At the r2SCAN ΔSCF on r2SCAN+rVV10 geometries level, a surface Si atom (bonded to 4 Ni and Si, and to I of the adsorbate; 0.1 Å above the adsorbate-free surface's top heavy atom) beside reacted SiH2I2 (split into SiH2 (on Ni and Si), I (on Ni) and I (on Si)) on bare NiSi(010), in the setting Pnma, whose b is the shortest axis (coverage 0.89 per nm²) (remark: its lab check passed, but had no case like this; the thin slab distorts; the surface is metastable, as it has a lower form; other products may be lower) shows a core-level Si 2p3/2 binding energy (from the Fermi level, calibrated to one measured line) of 99.67 eV, a core-level Si 2p3/2 binding-energy shift (relative to the substrate's own line) of 0.10 eV, an initial-state part of the Si 2p3/2 shift (relative to the substrate's own line) of 0.12 eV and a final-state (screening) part of the Si 2p3/2 shift (relative to the substrate's own line) of -0.02 eV.

At the transition-state theory on r2SCAN+rVV10 level, the reaction O-H* + HfCp(OMe)3 → O-Hf(OMe)3* + CpH (HfCp(OMe)3 = (cyclopentadienyl)trimethoxohafnium) on Cu native-oxide surrogate, Cu<sub>2</sub>O(100) with 5.6 bridging OH per square nanometer (1.43 nm² slab cell, gas phase at 10 Pa) (remark: this method missed its lab check on sticking probabilities; with estimated vibrations) shows a log10 of the prefactor of the reaction from the adsorbed state in s⁻¹ (250 °C) of 13.4 and a log10 of the rate constant of the reaction from the adsorbed state in s⁻¹ (250 °C) of 5.4.

According to ωB97X-D3(BJ), gaseous InH2(NMe3) (name: dihydrido(trimethylamine)indium) has a zero-point energy of 3.665 eV.

According to rev-vdW-DF2//r2SCAN+rVV10, the etch step (*N)2(*NH)Si(OH) + HF(g) + HF(g) → (*N)2SiF(OH)···*NH2 + HF(g) (HF adding across the Si-N back bond (to *NH), with a second HF as the proton's relay) on (0001) face of beta-Si<sub>3</sub>N<sub>4</sub> carrying 6.0 OH and 6.0 NH groups per square nanometer (1.50 nm² surface cell) (remark: r2SCAN+rVV10 missed its lab check on barriers; a higher saddle may lie on the way; the surface is metastable, as it has a lower form) has an activation barrier (from the adsorbed state) of 0.87 eV, a transition-state energy (relative to the separated reactants) of -0.24 eV, a reverse barrier (from an intermediate) of 0.79 eV and an overall barrier (largest rise from any state to a later one, desorption included) of 1.53 eV.

According to r2SCAN+rVV10, pyridine adsorbed on amorphous SiO2 with 2.1 OSiMe3 and 2.1 OH per nm² (intact molecule, surface coverage 0.69 nm^-2) (remark: distant slab atoms move, so it may depend on the cell's size; one small patch, and a learned potential made the glass; the surface is metastable, as it has a lower form) has a shortest hydrogen bond (O-H···N, from the surface's H to the acceptor) of 1.64 Å.

According to r2SCAN with HSE06 band edges, Br on O's site in rutile GeO2 in P42/mnm (with the pure elements as reservoirs) (remark: not converged with the cell's size; not checked against measurements) has a formation energy with Fermi level in mid gap of 6.66 eV and a most stable charge with Fermi level in mid gap of 1 e.

At the transition-state theory on HSE06-D3(BJ)//r2SCAN+rVV10 level, the reaction SiH2Cl* → SiH* + HCl(g) (elimination from an adsorbed fragment; the group's Cl leaves with one of its own H atoms) at two bonded surface atoms (Ge-SiH2Cl and Ge-H) on otherwise H-covered Si(110) (1.25 nm² cell) (remark: not checked against measurements; the products lie above the transition state) shows a log10 of the rate constant of crossing the barrier in s⁻¹ (400 °C) of -6.5, a log10 of the rate constant of crossing the barrier in s⁻¹ (600 °C) of -1.9, a log10 of the rate constant of crossing the barrier in s⁻¹ (800 °C) of 1.0 and a log10 of the rate constant of crossing the barrier in s⁻¹ (1000 °C) of 3.0.

At the r2SCAN+rVV10 level, the ligand transfer F* + SiHCl(CH3)2 → Cl* + SiHF(CH3)2, which hands Cl to a top Al atom (originally bonded to 2 O and 2 F) on amorphous Al<sub>2</sub>O<sub>3</sub> (7.2 F nm⁻²) (1.11 nm² surface cell) (remark: one patch of a glass that a learned potential made; the surface is metastable, as it has a lower form) shows a zero-point correction to the activation barrier (from the adsorbed state) of -0.03 eV, a zero-point correction to the transition-state energy (relative to the separated reactants) of 0.03 eV, a zero-point correction to the adsorption energy before reaction of 0.06 eV and a zero-point correction to the reaction energy (from the separated reactants to the separated products) of 0.00 eV.

At the LAK on r2SCAN geometries level, an In atom (with a share of the trapped electrons; neighbours O at 2.15, 2.20, 2.20 and 2.24 Å; nearest metal Zn at 2.83 Å; 1.75 Å from the defect) at an O vacancy (charge 0; the missing O was bonded to 1 In and 2 Zn; nearest metals Zn at 1.4 Å, In at 1.7 Å, Zn at 1.8 Å, In at 3.2 Å and Zn at 3.5 Å) in a-InGaZnO<sub>4</sub> (cooling rate 270 K/ps) (remark: such values missed their lab check, which had only other elements; a learned potential made the glass; the structure isn't a minimum in HSE06) shows a quadrupole coupling C_Q of ¹¹⁵In of 164 MHz and a field-gradient asymmetry η of 0.57.

At the RPA@PBEsol//r2SCAN+rVV10 level, MoOCl4 adsorbed on amorphous HfO2 with 6.7 OH per nm² (coverage 0.84 per nm², intact) (remark: not checked against measurements; one small patch, and a learned potential made the glass; at best metastable, as a reacted form is lower in r2SCAN+rVV10; a bond of the surface opens) shows an adsorption energy (negative if bound) of -1.88 eV.

At the r2SCAN level, an O atom (bonded to 2 In, 1 Ga and 1 Zn; 3.79 Å from the defect) at an O vacancy holding two H (charge +2; as one H on metal and a hydroxyl; the missing O was bonded to 4 In; nearest metals In at 2.0 Å, In at 2.3 Å, In at 2.4 Å, In at 2.7 Å and In at 3.6 Å) in In-Ga-Zn oxide (amorphous, 2:1:1 metal atomic ratio) (remark: such values missed their lab check; a learned potential made the glass) shows a quadrupole coupling C_Q of ¹⁷O of 2.77 MHz and a field-gradient asymmetry η of 0.69.

At the RPBE level, a trivalent silicon defect bonded to three oxygen atoms near the SiO<sub>2</sub>/Si(001) interface in model 2 (2.6 Å into the amorphous SiO2 from interface 1, total charge 0, reaction: Si-H + H2O → Si-OH + H2) (remark: one path at one site in one model; the products have a lower arrangement; not checked against measurements) shows an energy of the final state relative to the neutral passivated site alone and H2O in the gas of -0.31 eV.